Calculated properties

1. copper (Fm-3m, no. 225), in uniaxial strain normal to (100), lateral lattice held: DFT (r2SCAN) (remark: past the first instability in r2SCAN) volumetric strain at a tensile strain of 30% 30.0 %, volumetric strain at a tensile strain of 33% 33.0 %, volumetric strain at a tensile strain of 36% 36.0 %, volumetric strain at a tensile strain of 39% 39.0 %, volumetric strain at a tensile strain of 42% 42.0 %
2. dissociative attachment (e + SrCl → Sr + Cl⁻, gas phase): ωB97M-V//ωB97X-D3(BJ) (remark: not checked against measurements) thermochemical threshold Eth(0 K) 0.56 eV
3. nitrogen incorporated in place of oxygen in an amorphous Ga-Zn-O network (Ga-to-Zn ratio of 1 to 5), at an O site originally bonded to Zn at 1.82 Å, Zn at 2.05 Å, Zn at 2.12 Å, Zn at 2.18 Å: hybrid DFT (HSE06) (remark: a learned potential made the glass; not checked against measurements, and a related check on crystals missed; the RPA puts such levels lower in energy; one site in one model) (+/-) thermodynamic transition level below the conduction band edge 1.30 eV
4. amorphous In-Zn oxide (In:Zn = 1:2), O atom (bonded to 3 Zn; 3.64 Å from the defect) at an O vacancy (charge 0; the missing O was bonded to 2 In and 2 Zn; nearest metals In at 1.5 Å, Zn at 1.9 Å, In at 2.6 Å, Zn at 3.0 Å and Zn at 3.0 Å): LAK on r²SCAN geometries (remark: such values missed their lab check; a learned potential made the glass) ¹⁷O quadrupolar coupling constant C_Q 4.41 MHz
5. LaNi2Si (R-3m, no. 166): RPBE + Boltzmann transport (remark: the same calculation in r2SCAN missed its lab check) λa at 295 K, electron mean free path from (ρλ)_a/ρph,a 6.46 nm, EMFP at 295 K, ∥ c (ρλ product / phonon-limited resistivity) 4.88 nm, a-axis electron mean free path at 295 K (current-weighted average) 7.18 nm, λe along c (current-weighted, T = 295 K) 5.60 nm
6. gaseous Co(CO)3(NO)⁺, doublet, cation of: tricarbonyl(nitrosyl)cobalt: ωB97X-D3(BJ) E_ZPE 0.825 eV
7. the reaction CH3CHCH3* → CH3CCH3* + H* on Co/Si-terminated CoSi(100): rev-vdW-DF2 (remark: this method missed its lab check) activation energy from the adsorbed reactant 0.49 eV
8. SiO2(101) surface (α-cristobalite) bearing 4.9 OH/nm² as single silanols, reaction O-Hf(NEt2)3* → O-HfH(NEt2)2* + EtN=CHMe (β-hydride elimination; following O-H* + Hf(NEt2)4 → O-Hf(NEt2)3* + HNEt2; the grafted Hf is bonded to one O and one OH of the surface), 1.63 nm² cell: r²SCAN+rVV10 (remark: not checked against measurements; other bonds change too) barrier for the back reaction of the adsorbed products 0.15 eV
9. pair of neutral Sn and Cs atoms in vacuum, lowest electronic state found, head-on collision, by centre-of-mass energy: scalar-relativistic r²SCAN (remark: not checked against measurements) minimum approach distance at an energy of 1 eV 2.472 Å, minimum approach distance at an energy of 3 eV 2.259 Å, minimum approach distance at an energy of 10 eV 1.950 Å, minimum approach distance at an energy of 30 eV 1.640 Å, minimum approach distance at an energy of 100 eV 1.294 Å, minimum approach distance at an energy of 300 eV 1.014 Å
10. gaseous BaEt2: PBE0-D3(BJ) permanent electric dipole moment 5.54 D, energy of the highest occupied molecular orbital -4.56 eV, computed HOMO–LUMO gap 3.42 eV, E_ZPE 321.1 kJ/mol, molar entropy under standard conditions of pressure, 298 K 407 J/(mol K), harmonic frequency of the strongest IR band 2764 cm⁻¹
11. C2H4/NH-terminated TiN(111), NH filling the next N layer, coverage 1.08 per nm², intact: rev-vdW-DF2 (remark: not checked against measurements; an idealized termination) E_slab+ads − E_slab − E_ads,free -0.19 eV
12. wurtzite GaN (P63mc), Sb on Ga's site, charge +2, no free-carrier scattering, 1e20 defects/cm³: HSE06 (partly with r²SCAN force constants) + T-matrix and Boltzmann transport (remark: the same calculation in r2SCAN missed its lab check on dopants that give free carriers; the defect's scattering is probably a little low) average inverse relaxation time for phonon-defect scattering at 1 THz (force-constant change ΔK only) 0.0074 ns⁻¹, average inverse relaxation time for phonon-defect scattering at 1.5 THz (force-constant change ΔK only) 0.047 ns⁻¹, average inverse relaxation time for phonon-defect scattering at 2 THz (force-constant change ΔK only) 0.18 ns⁻¹, average inverse relaxation time for phonon-defect scattering at 3 THz (force-constant change ΔK only) 1.2 ns⁻¹, average inverse relaxation time for phonon-defect scattering at 4 THz (force-constant change ΔK only) 6.7 ns⁻¹, average inverse relaxation time for phonon-defect scattering at 6 THz (force-constant change ΔK only) 29 ns⁻¹